| Crystal | Theory | Result |
|---|---|---|
| LaPd<sub>3</sub>(100) on MnTe(10-10) | r2SCAN+rVV10 | shortest distance across 2.61 Å; interface dipole -0.286 eV |
| Cmce Bi2TeO6(010) on P-4m2 Si3Ge(110) [diamond structure (100)], fit 2 | r2SCAN+rVV10 | shortest distance across 1.63 Å; interface dipole 1.37 eV |
| Pm-3m CoAl(110) on R-3m KSmS2(0001), fit 2 | r2SCAN+rVV10 | shortest distance across 3.21 Å; interface dipole 2.62 eV |
| NbIr<sub>3</sub>(100) on MgTe(10-10), lattice match 2 | r2SCAN+rVV10 | shortest distance across 2.59 Å; interface dipole -0.0766 eV |
| TaC(100) on MgPdF<sub>6</sub>(21-3-2) | r2SCAN+rVV10 | shortest distance across 1.86 Å; interface dipole -3.96 eV |
| C (111) [Fd-3m]/Tl2PtCl6 (111) [Fm-3m] | r2SCAN+rVV10 | shortest distance across 1.80 Å |
| NdSF(001) on Cu<sub>2</sub>ZnSnS<sub>4</sub>(001), lattice match 2 | r2SCAN+rVV10 | shortest distance across 2.45 Å |
| Ta<sub>3</sub>Al<sub>2</sub>C(100) on RbNdS<sub>2</sub>(0001) | r2SCAN+rVV10 | shortest distance across 2.28 Å; interface dipole 3.17 eV |
| Fd-3m Si(111) on I4/mcm BaTe2(112) | r2SCAN+rVV10 | shortest distance across 2.60 Å |
| LaTe(100) on GaAs(100) | r2SCAN+rVV10 | shortest distance across 2.89 Å; interface dipole -1.16 eV |
| PdCoO<sub>2</sub>(01-12) on tetragonal HfO<sub>2</sub>(100) | r2SCAN+rVV10 | shortest distance across 1.95 Å; interface dipole 0.625 eV |
| Ti(0001) on InGaAs<sub>2</sub>(100) [zincblende (110)] | r2SCAN+rVV10 | shortest distance across 2.44 Å; interface dipole 0.225 eV |
| Ag(110) on InSb(110), lattice match 2 | r2SCAN+rVV10 | shortest distance across 2.67 Å; interface dipole -0.198 eV |
| Au(111) on AuSn(0001), lattice match 2 | r2SCAN+rVV10 | shortest distance across 2.67 Å |
| Fm-3m Co2MnSi(111) on P-6m2 InSe(0001) | r2SCAN+rVV10 | shortest distance across 2.36 Å; interface dipole -0.934 eV |
| Fm-3m TiC(100) on F-43m GaSb(100) | r2SCAN+rVV10 | shortest distance across 1.98 Å; interface dipole 0.107 eV |